Formula; System; Theory; Remark; Result
reaction Al(dmap)I2* → AlI2* + dmap* on Al/Cu-terminated η2-CuAl(001) (axes b < c < a); dmap: 1-dimethylamino-2-propoxide; r2SCAN+rVV10//rev-vdW-DF2; this method puts whole depositions too far uphill; reaction energy for separately adsorbed reactants and products 0.60 eV
AlHCl* → AlH* + Cl* on the Al-terminated NiAl(100) surface; -; rev-vdW-DF2; this method puts whole depositions too far uphill; reaction energy for separately adsorbed reactants and products -0.33 eV
amorphous Si2N2O with 1.7 NH2, 3.4 OH and 3.4 NH per nm²; etch step (*N)(*O)2Si(NH2) + HF(g) + NH3(g) → (*N)(*O)2SiF + NH3(g) + NH3(g) (HF replacing NH2, with NH3 as the proton's relay), at the Si that starts bonded to O at 1.63, O at 1.64, N at 1.71 and N at 1.72 Å, whose 1.71 Å bond breaks, 1.18 nm² cell; r2SCAN+rVV10; "not checked against measurements; its edge-sharing tetrahedra may be unusually reactive; one patch of a glass that a learned potential made; one site of one small amorphous model; the surface is metastable, as it has a lower form"; "energy of the separated products relative to the separated reactants -0.91 eV; energy of reaction from infinitely separated reactants to surface-bound products prior to desorption -2.22 eV; energy cost of releasing both volatile products from the surface into the gas phase 1.31 eV"
CH3CH2CH2* → CH3CHCH2* + H* on the Al-terminated Ni2Al3(10-11) surface; -; optB88-vdW//rev-vdW-DF2; not checked against measurements; reaction energy for separately adsorbed reactants and products -0.25 eV
elementary step *AlH2(Me-amd) → *AlH2 + *Me-amd on the Al/Ru termination of RuAl(110); Me-amd: N,N'-dimethylacetamidinate; RPBE//rev-vdW-DF2; this method puts whole depositions too far uphill; reaction energy for separately adsorbed reactants and products 1.43 eV
the reaction Ir(CO)3* → Ir(CO)2* + CO* on Ir(100); -; rev-vdW-DF2; this method puts whole depositions too far uphill; reaction energy for separately adsorbed reactants and products -0.24 eV
OH-terminated amorphous SiO2 (4.1 OH/nm²); "reaction O-H* + O-Ni(C5H5)* → (O)2Ni* + CpH (later ligand exchange; following O-H* + NiCp2 → O-Ni(C5H5)* + CpH; the grafted Ni is bonded to one O and one OH of the surface), surface cell area 1.45 nm²"; r2SCAN+rVV10; "not checked against measurements; one patch of a glass that a learned potential made"; "reaction energy to the separated products 1.99 eV; reaction energy with products still adsorbed 0.65 eV; energy cost of desorbing the gaseous product from the surface 1.34 eV"
amorphous GeSe2; reaction Se-Se + H2S → Se-SH + H-Se of one molecule with one Se-Se bond, lowest found in a search over such bonds; r2SCAN on r2SCAN+rVV10 geometries; "the same calculation in r2SCAN+rVV10 missed its lab check on reaction energies; a learned potential made the glass"; energy of reaction from the separated gas molecule and glass, negative when energetically favored 0.22 eV
reaction MoH2Cp2* + H* → MoHCp2* + H2* on Mo/Si-terminated tetragonal MoSi2(110); -; RPBE//rev-vdW-DF2; this method puts whole depositions too far uphill; reaction energy for separately adsorbed reactants and products 0.11 eV
otherwise adsorbate-free Si(001)-(2×1); "reaction GeCl3* → GeCl2* + Cl* (decomposition of an adsorbed fragment; the group's Cl moves to a surface Si atom that is two bonds from its site, and its Ge atom bonds to a surface Si atom that is two bonds from its site) at the two atoms of one dimer (Si-GeCl3 and Si-Cl), surface cell area 2.36 nm²"; RPBE//r2SCAN+rVV10; "not checked against measurements; the path was followed in a higher electronic state; the surface rearranged as it relaxed"; E_rxn -0.82 eV
Si3H8* dissociation into SiH3SiHSiH3* and H* on Si-terminated NbSi2(10-12) with 5.2 preadsorbed I atoms per nm²; 1.53 nm² surface supercell; RPBE//rev-vdW-DF2; "not checked against measurements; an adsorbed state may be short-lived; the surface itself rearranges; the layer rearranges into a higher form than its reference, and a lower one may exist"; reaction energy for separately adsorbed reactants and products -0.16 eV
bare TiN(100); "reaction WF5* → WF4* + F* (further dissociation; following WF6 → WF5* + F*; the grafted W is bonded to one N of the surface), 1.16 nm² cell"; rev-vdW-DF2//r2SCAN+rVV10; "not checked against measurements; its electronic state is in doubt"; "E_rxn 0.46 eV; energy of reaction to the product, lowest-energy site found 0.37 eV"
Si40O40N18C10H14 model of amorphous SiOCN with 11 at.% hydrogen; reaction Si-O + HBr → Si-Br + H-O of one molecule with one Si-O bond, for one 1.63 Å Si–O bond chosen for its low-energy transition state, attacked Si coordinated by 4 O, leaving O by 2 Si, Si–O–Si angle 156°; PBE0-D3(BJ) on r2SCAN+rVV10 geometries; "the same calculation in r2SCAN+rVV10 missed its lab check on reaction energies; the glass is a bond-switching model"; energy of reaction from the separated gas molecule and glass, negative when energetically favored -0.07 eV
reaction H2* → 2 H* on Ni-terminated δ-Ni2Si(100) (axes b < a < c) precovered with 5.7 Cl per nm²; 1.05 nm² surface supercell; RPBE//rev-vdW-DF2; not checked against measurements; reaction energy for separately adsorbed reactants and products -0.02 eV
reaction Al(CH3CH(CH2)CH3)3Cl* + Co(tmeda)Cl* → Co(CH3CH(CH2)CH3)(tmeda)Cl* + Al(CH3CH(CH2)CH3)2Cl* on Al/Co-terminated CoAl(110); tmeda: tetramethylethylenediamine; RPBE//rev-vdW-DF2; "this method puts whole depositions too far uphill; a bond is so stretched that an adsorbate may be little more than its pieces"; reaction energy for separately adsorbed reactants and products -0.36 eV
hydroxylated wurtzite ZnO (10-10) with terminal OH, bridging OH and H2O densities of 3.0, 3.0 and 3.0 nm⁻² respectively; reaction O-H* + SiH2(NEt2)2 → O-SiH2(NEt2)* + HNEt2 (first ligand exchange), surface cell area 1.34 nm²; rev-vdW-DF2//r2SCAN+rVV10; "not checked against measurements; the by-product is still bonded"; "E_rxn with the gaseous product still adsorbed, relative to the separated reactants -0.48 eV; energy cost of desorbing the gaseous product from the surface 0.71 eV"
loss of one I atom from adsorbed SiI2N(CH3)2 to the Si/Ti-terminated Ti5Si3(0001) surface, leaving SiIN(CH3)2* and I*; -; RPBE//rev-vdW-DF2; "not checked against measurements; the program warned about an electronic state"; reaction energy for separately adsorbed reactants and products -1.23 eV
the reaction CH2C(O)O* + O* → CHC(O)O* + OH* on Rh(100); -; rev-vdW-DF2; not checked against measurements; reaction energy for separately adsorbed reactants and products 0.15 eV
fluorinated m-ZrO2(-111) with 18.0 F/nm²; "ligand transfer F* + TiCl4 → Cl* + TiFCl3, which hands Cl to a top Zr atom (originally bonded to 5 F and 3 O; already with 1 Cl in place of as many F), surface unit cell of 1.33 nm²"; RPBE//r2SCAN+rVV10; "not checked against measurements; the ligand ends on another atom; the starting surface has a lower form; the surface is metastable, as it has a lower form"; "net reaction energy including product desorption, relative to the separated reactants 0.18 eV; desorption energy of the gaseous reaction product -1.47 eV"
*CH3C(CH2)2NH2 → *CH3C(CH)(CH2)NH2 + *H over Pt(111); -; r2SCAN+rVV10//rev-vdW-DF2; not checked against measurements; reaction energy for separately adsorbed reactants and products 0.56 eV
amorphous SiO_x network with stoichiometry x = 1.75 (represented by Si40O70); reaction Si-Si + NH3 → Si-NH2 + H-Si of one molecule with one Si-Si bond, one 2.3 Å bond picked to give a low product, attacked Si with 3 O + 1 Si and leaving Si with 3 O + 1 Si at 110°/110°/111° to the bond; r2SCAN+rVV10; "this method missed its lab check on reaction energies; the glass is a bond-switching model"; energy of reaction from the separated gas molecule and glass, negative when energetically favored -0.93 eV
conversion of adsorbed NH3 and adsorbed iodine into adsorbed NH2 and adsorbed HI on Co/Si-terminated CoSi2(110); -; RPBE//rev-vdW-DF2; not checked against measurements; reaction energy for separately adsorbed reactants and products 0.99 eV
cleavage of Si3H8* into SiH3SiH2SiH2* and H* on CsCl-structured RuSi(110) with Ru/Si termination and 12.3 preadsorbed O per nm²; 0.97 nm² surface supercell; RPBE//rev-vdW-DF2; "not checked against measurements; the surface itself rearranges; the layer rearranges into a lower form than its reference; an adsorbed state may be short-lived; it may split as it lands; the layer has a lower arrangement that the search missed; the search may have missed a lower arrangement of the layer; may include a further rebuilding of the surface"; reaction energy for separately adsorbed reactants and products 0.19 eV
the reaction CH2CH(CH2)NC(CH2)NC(CH2)CH2* → CH2C(CH2)NC(CH2)N* + CH2CHCH2* on Ni/Si-terminated NiSi(010) (axes b < a < c); -; rev-vdW-DF2; "not checked against measurements; the surface itself rearranges"; reaction energy for separately adsorbed reactants and products 0.18 eV
amorphous In2O3; reaction In-O + CH3OH → In-OCH3 + H-O of one molecule with one In-O bond, at one 2.05 Å bond picked as typical, with the attacked In bonded to 6 O, and the leaving O to 3 In at angles of 102° and 130° to the bond; r2SCAN on r2SCAN+rVV10 geometries; "the same calculation in r2SCAN+rVV10 missed its lab check on reaction energies; a learned potential made the glass; other bonds change too; the search is unsure in glasses with a metal; the molecule falls apart with no barrier; the attacked bond doesn't fully break; includes a lasting rearrangement of the glass"; energy of reaction from the separated gas molecule and glass, negative when energetically favored 3.58 eV
glassy phosphosilicate network of composition Si32P4O74 with 0.125 P atoms per Si; reaction P=O + H2 → P(H)-OH of one molecule with one P=O bond, at a 1.45 Å bond chosen as representative, where the P under attack has four O neighbors at 1.45, 1.55, 1.58 and 1.58 Å and the O of the double bond is bonded to 1 P; r2SCAN+rVV10; "this method missed its lab check on reaction energies; the glass is a bond-switching model"; energy of reaction from the separated gas molecule and glass, negative when energetically favored 0.68 eV
Al-adatom (2 × 2) structure of the clean AlN(0001) surface; "reaction PH3(g) → PH2* + H* (dissociative adsorption; PH2 goes to the Al rest atom and H to the Al adatom) at an adatom and the nearest rest atom (bare Al and bare Al), 1.00 nm² surface cell"; rev-vdW-DF2//r2SCAN+rVV10; "not checked against measurements; one fragment hasn't reached its own site; other bonds change too"; reaction energy ΔE (separated reactants → product) -2.01 eV
Ge(110), with one H on each top Ge atom; etch step (*Ge)(*GeH)2GeF + F(g) → (*GeH)2GeF2 + *Ge• (F• breaking the Ge-Ge back bond), 1.36 nm² cell; HSE06-D3(BJ)//r2SCAN+rVV10; not checked against measurements; reaction energy relative to the separated reactants -2.83 eV
reaction Al(iPr-amd)(C2H5)* → Al(C2H5)* + iPr-amd* on Al/Cu-terminated θ-CuAl2(101); iPr-amd: N,N'-diisopropylacetamidinate; RPBE//rev-vdW-DF2; this method puts whole depositions too far uphill; reaction energy for separately adsorbed reactants and products 0.27 eV
otherwise clean Ge(001)-2×1; reaction Br* + H* → HBr(g) (recombinative desorption) at the two atoms of one dimer (Ge-Br and Sn-H), 2.56 nm² cell; r2SCAN+rVV10; not checked against measurements; "reaction energy to the separated products 1.75 eV; reaction energy with products still adsorbed 1.38 eV; energy cost of desorbing the gaseous product from the surface 0.38 eV"
Ta(CH3)* dissociation to Ta(CH2)* + H* over ε-TaN(10-11) with N termination; -; rev-vdW-DF2; this method puts whole depositions too far uphill; reaction energy for separately adsorbed reactants and products -0.57 eV
non-crystalline La2Si2O7; reaction Si-O + HF → Si-F + H-O of one molecule with one Si-O bond, attack on Si in one SiO4 unit, breaking a representative 1.61 Å bond to O with 1 Si and 3 La neighbors at 94°, 96° and 145° to that bond; PBE0-D3(BJ) on r2SCAN+rVV10 geometries; "the same calculation in r2SCAN+rVV10 missed its lab check on reaction energies; a learned potential made the glass; other bonds change too; the search is unsure in glasses with a metal; the attacked bond doesn't fully break"; energy of reaction from the separated gas molecule and glass, negative when energetically favored 0.63 eV